At the EAM (force field) level, orthorhombic W₂Mo in Fmmm, no. 69 (uniaxial strain ε = +1.5% along [010]) shows an energy relative to the unstrained cell of 4.122 meV/atom and a uniaxial stress, positive in tension of 5.571 GPa.

At the MACE-MPA-0 (machine-learned potential) level, MgSiO3 in R3c (-2.4% uniaxial strain along [1-100]) shows an energy relative to the unstrained cell of 6.064 meV/atom and a uniaxial stress, positive in tension of -9.513 GPa.

At the r2SCAN meta-GGA level, orthorhombic Ga₂AlAs₂Sb in Imm2, no. 44 (uniaxial strain ε = +1.5% along [100]) shows an energy relative to the unstrained cell of 1.783 meV/atom and a uniaxial stress, positive in tension of 1.546 GPa.

According to PBE+D3(BJ), CuGaBr4 in C2/m (+1% uniaxial strain along [010]) has an energy relative to the unstrained cell of 0.284 meV/atom.

At the MACE-MPA-0 (machine-learned potential) level, rhombohedral In₂PAs in R3m, no. 160 ([112̄0] axis strained by +3%, remaining dimensions unchanged) shows an energy relative to the unstrained cell of 7.461 meV/atom and a uniaxial stress, positive in tension of 2.759 GPa.

At the GFN1-xTB (tight binding) level, Ti2C in Fd-3m (-1% biaxial strain in the (001) plane) shows an energy relative to the unstrained cell of 2.286 meV/atom and a mean in-plane stress, positive in tension of -3.178 GPa.

According to DFT-LDA, monoclinic Sn₄S₂SeTe in Pm, no. 6 (-1% equibiaxial strain in (001)) has an energy relative to the unstrained cell of 1.452 meV/atom and a mean in-plane stress, positive in tension of -0.923 GPa.

According to Stillinger-Weber (force field), wurtzite cadmium telluride in P6₃mc, no. 186 (+1.6% equibiaxial strain in (0001)) has an energy relative to the unstrained cell of 3.180 meV/atom and a mean in-plane stress, positive in tension of 0.895 GPa.

At the GFN1-xTB (tight binding) level, CuPt-ordered InGaP₂ (+1% equibiaxial strain in (0001)) shows an energy relative to the unstrained cell of 2.054 meV/atom and a mean in-plane stress, positive in tension of 1.328 GPa.

According to DFT (PBE), InGaPAs in Pmm2 (+2.4% uniaxial strain along [010], other dimensions held) has an energy relative to the unstrained cell of 4.477 meV/atom and a uniaxial stress, positive in tension of 2.447 GPa.

According to PET-MAD-S 1.6 (machine-learned potential), orthorhombic In₂Al₂PBi₃ in Pmm2, no. 25 (+1.5% shear deformation between [001] and [100]) has an energy relative to the unstrained cell of 0.577 meV/atom and a shear stress of 0.412 GPa.

According to PET-OMat-S (machine-learned potential), monoclinic CuCo₂CrO₄ in C2/m, no. 12 (+0.5% equibiaxial strain in (001)) has an energy relative to the unstrained cell of 0.405 meV/atom and a mean in-plane stress, positive in tension of 1.352 GPa.

At the DFT (PBEsol) level, TaAs in I41md (+1% biaxial strain in the (001) plane) shows an energy relative to the unstrained cell of 3.174 meV/atom and a mean in-plane stress, positive in tension of 3.262 GPa.

According to rigid-ion Morse (force field), tetragonal Zr₃TiO₈ in I4̄2m, no. 121 (-1% equibiaxial strain in (110)) has an energy relative to the unstrained cell of 2.413 meV/atom and a mean in-plane stress, positive in tension of -3.537 GPa.

According to DFT (PBE), monoclinic Ga₇AlP₃As₅ in Cm, no. 8 (uniaxial strain ε = -3% along [001]) has an energy relative to the unstrained cell of 7.534 meV/atom and a uniaxial stress, positive in tension of -3.452 GPa.

At the DFT-LDA level, 2H-tungsten diselenide in P6₃/mmc, no. 194 (uniaxial strain ε = -3% along [0001]) shows an energy relative to the unstrained cell of 3.580 meV/atom and a uniaxial stress, positive in tension of -2.113 GPa.

According to DFT (PBE), an isolated sheet of gallium(II) sulfide (GaS) (uniaxial strain of +1.5% in the sheet plane, transverse to the shortest primitive vector) has an energy relative to the unstrained cell of 1.379 meV/atom and a uniaxial stress, positive in tension of 1.128 N/m.

At the MACE-MPA-0 (machine-learned potential) level, monoclinic GaAl in C2/m, no. 12 (+3% equibiaxial strain in (001)) shows an energy relative to the unstrained cell of 5.935 meV/atom and a mean in-plane stress, positive in tension of 1.708 GPa.

According to CHGNet 0.3.0 (machine-learned potential), SrRuO3 in I4/mcm (+1% uniaxial strain along [110]) has an energy relative to the unstrained cell of 0.533 meV/atom and a uniaxial stress, positive in tension of 1.438 GPa.

At the PET-OMAD-S (machine-learned potential) level, an isolated sheet of ZrTiSe₄ (+1% equibiaxial in-plane strain) shows an energy relative to the unstrained cell of 1.547 meV/atom and a mean in-plane stress, positive in tension of 0.647 N/m.

According to PW91, an isolated sheet of germanium selenide (GeSe) (+0.8% equibiaxial in-plane strain) has an energy relative to the unstrained cell of 0.648 meV/atom and a mean in-plane stress, positive in tension of 0.410 N/m.

According to PET-OMat-S (machine-learned potential), orthorhombic Cd₄S₃Se in Amm2, no. 38 (uniaxial strain ε = -1.5% along [010]) has an energy relative to the unstrained cell of 0.919 meV/atom and a uniaxial stress, positive in tension of -0.730 GPa.

According to PET-OMAD-S (machine-learned potential), YInSc5N7 in Cm (+2% biaxial strain in the (001) plane, other dimensions held) has an energy relative to the unstrained cell of 12.95 meV/atom and a mean in-plane stress, positive in tension of 8.404 GPa.

According to PBE+D3(BJ), hexagonal K₅AgSe₃ in P6̄2m, no. 189 ((0001) biaxial strain, ε_∥ = +1.5%, ε_⊥ = 0) has an energy relative to the unstrained cell of 2.715 meV/atom and a mean in-plane stress, positive in tension of 0.789 GPa.